DFT results

When a Mn atom occupying a Pt lattice site in Rh-Pt-Ni-Ga compound RhPtNiGa [F-43m, #216] (site fraction 1/8) is calculated with r²SCAN, the substitution energy is -0.36 eV.
We ran PBEsol on a S atom occupying an O lattice site (4-fold site) in Cu₂ZnSiO₄ [C2/m, #12] (site fraction 1/16) and found that its substitution energy is 3.43 eV.
When S substituting for O in RuO2 [P42/mnm] (1 in 16) is calculated with r2SCAN+D3(BJ)-ATM (remark: doubtful: it includes the strain energy of another functional's geometry), the substitution energy is 2.49 eV.
We ran HSE06 on a Pb atom occupying a Tl lattice site (site 1 of 2) in rubidium lanthanum thallium iodide (RbLaTl₂I₆) [R3, #146] (site fraction 1/6) and found that its substitution energy is 1.92 eV.
When a Sc atom occupying a Zr lattice site in zirconium titanium tungsten silicide (Zr₃TiWSi₃) [P-6c2, #188] (site fraction 1/12) is calculated with AM05 (remark: doubtful: it includes the strain energy of another functional's geometry), the substitution energy is 0.05 eV.
When a Mn atom occupying a Ni lattice site (next to 8 Al, 5 Ni and 1 Ru) in Ru-Co-Ni-Al compound RuCo₂Ni₃Al₆ [Pmm2, #25] (site fraction 1/6) is calculated with r²SCAN, the substitution energy is 0.89 eV.
We ran r2SCAN+rVV10 on a Pt atom occupying a Cu lattice site in copper oxide (Cu₂O) [Pn-3m, #224] (site fraction 1/16) (remark: doubtful: it includes the strain energy of another functional's geometry) and found that its substitution energy is 0.90 eV.
When a Cr atom occupying an Ag lattice site in AgNCO [P2₁/m, #11] (site fraction 1/8) is calculated with r2SCAN+rVV10, the substitution energy is -0.17 eV.
We ran r²SCAN on an Al atom occupying a Sn lattice site (next to 2 Si and 2 Sn) in ordered Sn₀.₂₅Ge₀.₁₈₇₅Si₀.₅₆₂₅ [Pm, #6] (site fraction 1/8) and found that its substitution energy is 0.05 eV.
When an Ag atom occupying a Pd lattice site (12-fold site) in Mn-Pd-Ga compound MnPd₅Ga [P4/mmm, #123] (site fraction 1/20) is calculated with r²SCAN (remark: doubtful: it includes the strain energy of another functional's geometry), the substitution energy is 0.10 eV.
We ran WC on Cl substituting for O (site 3 of 3) in CaNb3O6 [Immm] (1 in 24) (remark: doubtful: it includes the strain energy of another functional's geometry) and found that its substitution energy is 4.27 eV.
When a La atom occupying a Hf lattice site in hafnium zinc nitride (Hf₃Zn₃N) [Fd-3m, #227] (site fraction 1/12) is calculated with r²SCAN, the substitution energy is 1.74 eV.